First-principles data

With r²SCAN, we obtain for the (110) face of cubic TaNbWRu (space group F-43m, No. 216) (6.7-Å-thick slab) (remark: doubtful) a density of states within about 0.2 eV of the Fermi level of 0.906 states/eV per atom. With r²SCAN, we obtain for the (001) face of tetragonal CaPt₄Ge₂ (space group P4₂/mnm, No. 136) (3.9-Å-thick slab) a density of states within about 0.2 eV of the Fermi level of 0.542 states/eV per atom. With optB88-vdW, we obtain for YScIrZn (space group F-43m) a density of states within about 0.2 eV of the Fermi level of 0.562 states/eV per atom and a mean Fermi velocity of 5.309 10⁵ m/s. With GGA-PBEsol, we obtain for the (010) surface of RuNi5Al6 (space group Cmmm) (18.4 Å film) a density of states within about 0.2 eV of the Fermi level of 0.485 states/eV per atom. With r²SCAN, we obtain for the (10-10) face of hexagonal Zr₃Ru₂NiGa₃ (space group P-62m, No. 189) (6.1-Å-thick slab) a density of states within about 0.2 eV of the Fermi level of 0.597 states/eV per atom. Calculations on the (110) surface of Ba2SrIn (space group I-4) (10.0 Å film) with HSE yield a density of states within about 0.2 eV of the Fermi level of 0.984 states/eV per atom. Calculations on the (001) surface of Hf2TaNbGe2 (space group Immm) (7.3 Å film) with HSE yield a density of states within about 0.2 eV of the Fermi level of 0.450 states/eV per atom. Calculations on the (101) face of tetragonal Al₄Si (space group I4/m, No. 87) (13.5-Å-thick slab) with r²SCAN (remark: doubtful) yield a density of states within about 0.2 eV of the Fermi level of 0.340 states/eV per atom. With r²SCAN, we obtain for the (11-20) face of rhombohedral Sc₂SbS (space group R3m, No. 160) (9.3-Å-thick slab) a density of states within about 0.2 eV of the Fermi level of 0.324 states/eV per atom. With rev-vdW-DF2, we obtain for the (110) face of orthorhombic V₂Pd₃ (space group Cmcm, No. 63) (8.9-Å-thick slab) a density of states within about 0.2 eV of the Fermi level of 1.378 states/eV per atom. With rev-vdW-DF2, we obtain for the (001) surface of VW (space group P4/nmm) (12.2 Å film) a density of states within about 0.2 eV of the Fermi level of 1.323 states/eV per atom. With r²SCAN, we obtain for the (001) surface of Ti5Co6Cu (space group Immm) (12.1 Å film) a density of states within about 0.2 eV of the Fermi level of 0.788 states/eV per atom. Calculations on ScVAu4 (space group P4/mmm) with r²SCAN yield a density of states within about 0.2 eV of the Fermi level of 0.448 states/eV per atom, a spin polarisation near the Fermi level of 32.02 % and a largest spin moment on one atom of 2.167 μB. With r2SCAN+SOC, we obtain for Mg4AgGa5 (space group P4/mmm) (remark: doubtful) a density of states within about 0.2 eV of the Fermi level of 0.295 states/eV per atom. With HSE, we obtain for tetragonal V₂NbTa₂C₅ (space group I4/mmm, No. 139) a density of states within about 0.2 eV of the Fermi level of 0.370 states/eV per atom. With r2SCAN+rVV10, we obtain for the (110) face of CsCl-type YAl (5.0-Å-thick slab) a density of states within about 0.2 eV of the Fermi level of 0.696 states/eV per atom. Calculations on the (0001) surface of VRh3 (space group P63/mmc) (10.7 Å film) with HSE yield a density of states within about 0.2 eV of the Fermi level of 0.801 states/eV per atom. With r²SCAN, we obtain for the (010) face of monoclinic In₅Se (space group Cm, No. 8) (7.7-Å-thick slab) (remark: doubtful: the cells may differ in a second way, such as a distortion that only some of them made, so their differences needn't come from the stated change) a density of states within about 0.2 eV of the Fermi level of 0.287 states/eV per atom. With r²SCAN, we obtain for MgMnP (space group P4/nmm) a density of states within about 0.2 eV of the Fermi level of 0.320 states/eV per atom, a spin polarisation near the Fermi level of 41.79 % and a largest spin moment on one atom of 2.488 μB. With GGA-PBEsol, we obtain for a (001) surface slab of Ni₈Ga₂Sb (about 11 Å thick, orientation given in the ordered crystal's axes, with cobalt in place of the outermost nickel) a density of states within about 0.2 eV of the Fermi level of 0.928 states/eV per atom, a spin polarisation near the Fermi level of -33.86 % and a largest spin moment on one atom of 1.643 μB. Calculations on a sheet of V3CrSe8 (space group R-3m) (2 layers) with rVV10 yield a density of states within about 0.2 eV of the Fermi level of 0.671 states/eV per atom, a spin polarisation near the Fermi level of -36.96 % and a largest spin moment on one atom of 2.289 μB. Calculations on a 2D slab of rhombohedral Sb₃Se₄ (space group R-3m, No. 166) (2-layer-thick film) with r2SCAN+D3(BJ) yield a density of states within about 0.2 eV of the Fermi level of 0.389 states/eV per atom. With r2SCAN+SOC, we obtain for the (110) surface of MgTi4Rh5 (space group P4/mmm) (6.6 Å film) (remark: doubtful) a density of states within about 0.2 eV of the Fermi level of 0.500 states/eV per atom. Calculations on the (11-20) face of hexagonal Ti₄C₂PSe (space group P-6m2, No. 187) (8.0-Å-thick slab) with GGA-PBEsol yield a density of states within about 0.2 eV of the Fermi level of 0.474 states/eV per atom.